Crystal; Case; Theory; Remark; Result
gallium vacancy near the heterointerface of pseudomorphic Al₀.₂₅Ga₀.₇₅N grown on GaN(0001); 3.6-Å depth in GaN relative to interface 1, (0001) (Ga-polar) GaN face adjoining Al₀.₂₅Ga₀.₇₅N, bonded to 4 N atoms; TASK; "one site in one model; the same calculation in HSE06 missed its lab check"; "thermodynamic charge transition level ε(0/-1) referenced to the GaN valence band maximum 0.89 eV; thermodynamic charge transition level ε(-1/-2) referenced to the GaN valence band maximum 1.31 eV; thermodynamic charge transition level ε(-2/-3) referenced to the GaN valence band maximum 1.73 eV"
Ga dangling bond (backed by three N) after Cl addition, near the interface of SiO₂ on the polar faces of GaN; Ga-face GaN(0001)/SiO₂, interface no. 1, 0.6 Å on the GaN side; HSE06; "one site in one model; one charge is only metastable; a lower structure may be missing; the passivant also bonds to other atoms; the passivant doesn't stay bonded at the defect; the defect moves or rebonds away from this site; this method missed its lab check"; "thermodynamic charge transition level ε(+2/0) referenced to the GaN valence band maximum -0.05 eV; thermodynamic charge transition level ε(+1/0) referenced to the GaN valence band maximum -0.07 eV"
an O vacancy with added H near the interface of HfO2 on GaN(0001); 0.8 Å into the amorphous HfO2 from interface 1, the Ga face, (0001), of GaN against HfO2; TASK; "one site in one model; a metastable level in HSE06; the passivant doesn't stay bonded at the defect; includes a wider rearrangement of the stack; the same calculation in HSE06 missed its lab check"; thermodynamic charge transition level ε(+3/+2) referenced to the GaN valence band maximum 1.63 eV
missing N atom near the interface of a Si₃N₄ film on GaN(11̄00); 1.6 Å into the GaN from interface 2, site bonded to 4 Ga; HSE06; "one site in one model; this method missed its lab check"; "thermodynamic charge transition level ε(+1/0) referenced to the GaN valence band maximum 2.90 eV; trap depth below the GaN conduction band edge, +1/0 transition 0.31 eV; ε(+1/0) − E_VBM, a-Si₃N₄ 1.89 eV; EC − Et (+1/0, a-Si₃N₄) 2.55 eV; thermodynamic charge transition level ε(0/-1) referenced to the GaN valence band maximum 2.93 eV; trap depth below the GaN conduction band edge, 0/-1 transition 0.28 eV"
V_N–2H complex near the Al₂O₃/GaN(0001) interface; Ga-face GaN(0001)/Al₂O₃, interface no. 1, 4.1 Å on the GaN side; HISS; "one site in one model; the same calculation in HSE06 missed its lab check"; "thermodynamic charge transition level ε(+3/+1) referenced to the GaN valence band maximum 1.28 eV; thermodynamic charge transition level ε(+1/-1) referenced to the GaN valence band maximum 3.70 eV"